Calculations on Lu<sub>Hf</sub> in monoclinic HfO<sub>2</sub> (space group P2<sub>1</sub>/c) (charge 0, spin 1/2, about C1 symmetry, nucleus: O with 3 Hf at 2.04 to 2.20 Å, 2.69 Å from the atom with the most spin) with DD-PBE0 on HSE06 geometries (remark: a lower, rearranged state exists) yield a ¹⁷O hyperfine coupling (A<sub>xx</sub> + A<sub>yy</sub> + A<sub>zz</sub>)/3 of -11.2 MHz, an electron–nuclear dipolar coupling constant T for ¹⁷O (A∥ = A<sub>iso</sub> + 2T) of -11.5 MHz, a ¹⁷O quadrupolar coupling constant C<sub>Q</sub> of -1.75 MHz and a site spin magnetisation (Voronoi-cell integration) of 0.066 electrons.
Calculations on the C<sub>Si</sub>–Zr<sub>Si</sub> complex in alpha-quartz SiO<sub>2</sub> (charge -1, spin 1/2, about C1 symmetry, nucleus: O with 2 Si at 1.60 Å, 2.72 Å from the atom with the most spin) with HSE06 hybrid DFT (remark: a lower, rearranged state exists) yield a N<sub>p</sub>↑ − N<sub>p</sub>↓ in the atom's PAW sphere of 0.008 electrons.
With HSE06 on r2SCAN geometries, we obtain for an O atom (bonded to 3 Ga; 3.77 Å from the defect) at an O vacancy holding one H (charge -1; as H on metal; the missing O was bonded to 3 Ga; nearest metals Ga at 1.9 Å, Ga at 1.9 Å, Ga at 2.0 Å, Ga at 2.6 Å and Ga at 3.2 Å) in non-crystalline Ga<sub>2</sub>O<sub>3</sub> (remark: such values missed their lab check; a learned potential made the glass; metals trap two of the electrons) an oxygen-17 quadrupolar coupling C_Q of 5.25 MHz.
Calculations on an In atom (bonded to 5 O; to 6 O without the defect; 2.52 Å from the defect) at an O vacancy (charge +2; the missing O was bonded to 4 In; nearest metals In at 2.1 Å, In at 2.2 Å, In at 2.5 Å, In at 2.6 Å and Zn at 3.4 Å) in amorphous 10:1:1 indium-gallium-zinc oxide with r2SCAN meta-GGA (remark: such values missed their lab check, which had only other elements; a learned potential made the glass; the sign means little, as η is near 1) yield a ¹¹⁵In nuclear quadrupole coupling constant (C_Q) of -123 MHz and a η (EFG) of 0.96.
Calculations on the reaction Mg-O + NH3 → Mg-NH2 + H-O of one molecule with one Mg-O bond in glassy CaMgSi<sub>2</sub>O<sub>6</sub> (at one 2.1 Å bond picked for a low transition state, with the attacked Mg bonded to 5 O, and the leaving O to 1 Si, 2 Mg and 1 Ca at angles of 94°, 96° and 163° to the bond) with r2SCAN on r2SCAN+rVV10 geometries (remark: the same calculation in r2SCAN+rVV10 missed its lab check on reaction energies; a learned potential made the glass; other bonds change too; the search is unsure in glasses with a metal) yield a ΔE<sub>r</sub> with respect to the isolated gas molecule and the empty glass host (exothermic if < 0) of 0.69 eV.
Calculations on Ta<sub>i</sub> in S3 Se1 Zn4 (space group P-43m) (an ordered alloy) with DD-RSH-CAM (remark: a lower state may be missing; spin-orbit coupling matters here, and is left out; less sure for a partly filled d or f shell; this method missed its lab check) yield a (2+/3+) defect level above the top of the valence band of 0.95 eV, a (2+/3+) defect level below the bottom of the conduction band of 2.76 eV, a (+/2+) defect level above the top of the valence band of 2.78 eV, a (+/2+) defect level below the bottom of the conduction band of 0.93 eV, a (-/+) defect level above the top of the valence band of 3.22 eV and a (-/+) defect level below the bottom of the conduction band of 0.49 eV.
With r2SCAN + T-matrix and Boltzmann transport, we obtain for P on N's site in beta-Si3N4 (space group P63/m) (6h N site, charge -2, P relaxed off the site, no free-carrier scattering, 1e20 defects/cm³) (remark: this method missed its lab check on dopants that give free carriers; the defect's scattering is probably a little low; this method makes the pure crystal's conductivity far too high) a mean phonon-defect scattering rate at 2 THz (force-constant perturbation only) of 0.68 ns⁻¹, a mean phonon-defect scattering rate at 3 THz (force-constant perturbation only) of 6.7 ns⁻¹, a mean phonon-defect scattering rate at 4 THz (force-constant perturbation only) of 18 ns⁻¹, a mean phonon-defect scattering rate at 6 THz (force-constant perturbation only) of 190 ns⁻¹, a mean phonon-defect scattering rate at 8 THz (force-constant perturbation only) of 210 ns⁻¹ and a mean phonon-defect scattering rate at 12 THz (force-constant perturbation only) of 190 ns⁻¹.
Calculations on Au on Si's site in HfSiO4 (space group I41/amd) with HSE06 hybrid DFT yield a nearest-neighbor Au-O distance (charge state -2) of 1.91 Å, an Au off-site displacement, q = -2 of 0.70 Å, a nearest-neighbor Au-O distance (charge state -3) of 1.93 Å and an Au off-site displacement, q = -3 of 0.89 Å.